At the optB86b-vdW on r2SCAN geometries level, Be at the B position (Be(B)) in NbB2 (P6/mmm) (remark: not checked against measurements) shows a solution energy (against bulk Be and bulk B) of 0.02 eV.
According to PBEsol on r2SCAN geometries, an Ga atom dissolved interstitially in amorphous ZrO2 (charge state +1, E_F at midgap, averaged over the lowest-energy site of each cell) (remark: not checked against measurements; a learned potential made the glass) has a solution energy (against bulk Ga) of 0.13 eV and a solution energy (against a free Ga atom) of -2.93 eV.
According to RPBE on r2SCAN geometries, Sc at the Mo position (Sc(Mo)) in Mo3Al (Pm-3n) (chemical potentials bounded by the elemental phases or spontaneous vacancy formation, competing compounds not considered) (remark: not checked against measurements) has a solution energy (Mo-rich, Sc from bulk Sc) of 0.56 eV and a solution energy (Al-rich, Sc from bulk Sc) of 0.25 eV.
At the r2SCAN level, a Cl interstitial (Cl(i)) in NbC (Fm-3m) (lowest-energy site, Cl kicks out C and occupies its site, Cl coordinated by 6 Nb and 6 C, host C displaced off-lattice, Cl referenced to HCl with H2 as by-product) (remark: not checked against measurements; the defect's cell may have distorted, which slightly raises its energy; the small cell strains the interstitial, raising its energy) shows a solution energy (without zero-point energy) of 7.61 eV and a solution energy (with zero-point energy) of 7.62 eV.
At the r2SCAN+rVV10 level, one N2 molecule in amorphous ZrSiO4 (at one cell's lowest site, centred 2.47 Å from the nearest atom of the undisturbed glass, closest contact N to O 2.62 Å) (remark: not checked against measurements; a learned potential made the glass) shows a solution energy (from the free gas, negative if bound) of 0.18 eV and a zero-point correction to the solution energy of 0.05 eV.
According to optB86b-vdW on r2SCAN geometries, Rh on Ni's site in Ni2Si (Pnma) (the lowest of the inequivalent sites) (remark: not checked against measurements) has a solution energy (against bulk Rh and bulk Ni) of -0.32 eV.
According to optB86b-vdW on r2SCAN geometries, Na at the Pd position (Na(Pd)) in Pd2Si (P-62m) (lowest-energy inequivalent site, rich limits bounded by the elemental phases or spontaneous vacancy formation, competing compounds not considered) (remark: not checked against measurements) has a solution energy (Pd-rich, Na from bulk Na) of 0.94 eV and a solution energy (Si-rich, Na from bulk Na) of -0.07 eV.
According to DD-PBE0 on r2SCAN geometries, an extra Co atom in amorphous HfAl2O5 (charge -1, Fermi level at mid-gap, mean over cells' lowest sites) (remark: not checked against measurements; a learned potential made the glass; the glass settled further in some cells) has a solution energy (against a free Co atom) of 1.01 eV.
According to RPBE on r2SCAN geometries, W at the Pt position (W(Pt)) in PtAl2 (Fm-3m) (chemical potentials bounded by the elemental phases or spontaneous vacancy formation, competing compounds not considered) (remark: not checked against measurements) has a solution energy (Pt-rich, W from bulk W) of 4.78 eV and a solution energy (Al-rich, W from bulk W) of 2.14 eV.
At the RPBE on r2SCAN geometries level, K at the Ta position (K(Ta)) in TaC (Fm-3m) (chemical potentials bounded by the elemental phases or spontaneous vacancy formation, competing compounds not considered) (remark: not checked against measurements) shows a solution energy (Ta-rich, K from bulk K) of 5.96 eV and a solution energy (C-rich, K from bulk K) of 5.55 eV.
At the DD-PBE0 on r2SCAN geometries level, an extra Sc atom in organosilicate glass (SiCOH) with one methyl group to each Si (charge 0, mean over cells' lowest sites) (remark: not checked against measurements; the glass is a bond-switching model) shows a solution energy (against a free Sc atom) of -1.81 eV.
According to PBEsol on r2SCAN geometries, Ca at the vanadium position (Ca(V)) in VN (P-6m2) (remark: not checked against measurements; a structure wasn't relaxed in its final electronic state) has a solution energy (against bulk Ca and bulk V) of 4.99 eV.
At the r2SCAN level, vacancy-trapped chlorine in Ti (P63/mmc) (Cl neighboring 5 Ti, incl. vacancy formation, μ_Cl from Cl2(g)) (remark: not checked against measurements) shows a solution energy (without zero-point energy) of 0.53 eV and a solution energy (with zero-point energy) of 0.56 eV.
At the PBEsol on r2SCAN geometries level, an V atom dissolved interstitially in amorphous W50Si20N30 (geometry-optimized from the largest cavities, site average) (remark: not checked against measurements; a learned potential made the glass; the glass settled further at some sites) shows a solution energy (against bulk V) of -1.05 eV.
According to r2SCAN, Re at the Ti position (Re(Ti)) in TiN (Fm-3m) (remark: not checked against measurements) has a solution energy (against bulk Re and bulk Ti) of 4.83 eV.
At the r2SCAN level, carbon trapped by the rhodium vacancy in RhSi (Pnma) (C (4 Si, 1 Rh neighbours), host Si moved off lattice sites, vacancy formation included, C vs. CH4 minus released H2, Rh vs. elemental Rh) (remark: not checked against measurements) shows a solution energy (without zero-point energy) of 5.78 eV and a solution energy (with zero-point energy) of 5.23 eV.
At the r2SCAN level, iodine trapped by the tantalum vacancy in TaN (P-6m2) (I coordinated by 6 N and 8 Ta, vacancy formation energy included, I from HI releasing H2, removed Ta referenced to elemental Ta) (remark: not checked against measurements) shows a solution energy (without zero-point energy) of 9.37 eV and a solution energy (with zero-point energy) of 9.39 eV.
According to r2SCAN, Re at the vanadium position (Re(V)) in V2N (P-31m) (chemical potentials bounded by the elemental phases or spontaneous vacancy formation, competing compounds not considered) (remark: not checked against measurements) has a solution energy (V-rich, Re from bulk Re) of 1.82 eV and a solution energy (N-rich, Re from bulk Re) of 0.18 eV.
At the PBEsol on r2SCAN geometries level, a Si interstitial (Si(i)) in HfC (Fm-3m) (remark: not checked against measurements) shows a solution energy (against bulk Si) of 5.57 eV.
According to r2SCAN+rVV10 on r2SCAN geometries, an extra Mo atom in amorphous La2Si2O7 (charge +3, Fermi level at mid-gap, mean over cells' lowest sites) (remark: not checked against measurements; a learned potential made the glass) has a solution energy (against bulk Mo) of 0.42 eV and a solution energy (against a free Mo atom) of -5.57 eV.
According to r2SCAN, a C interstitial (C(i)) in Mo3Si (Pm-3n) (lowest-energy site, C coordinated by 1 Si and 1 Mo, C referenced to diamond) (remark: not checked against measurements) has a solution energy (without zero-point energy) of 3.60 eV.
At the r2SCAN level, Co on Zr's site in ZrSi2 (Cmcm) (rich limits set by the pure elements or spontaneous vacancies, ignoring other compounds) (remark: not checked against measurements) shows a solution energy (Zr-rich, Co from bulk Co) of 2.80 eV and a solution energy (Si-rich, Co from bulk Co) of 1.22 eV.
According to HSE06 on r2SCAN geometries, one extra Ag atom in amorphous SiC:H containing 42% H (charge state -1, E_F at midgap, averaged over the lowest-energy site of each cell) (remark: not checked against measurements; the glass is a bond-switching model) has a solution energy (against a free Ag atom) of -0.17 eV.
According to PBEsol on r2SCAN geometries, an Mn atom dissolved interstitially in amorphous Al2O3 (charge state +3, E_F at midgap, averaged over the lowest-energy site of each cell) (remark: not checked against measurements; a learned potential made the glass; the glass settled further in some cells) has a solution energy (against bulk Mn) of 1.82 eV and a solution energy (against a free Mn atom) of -2.73 eV.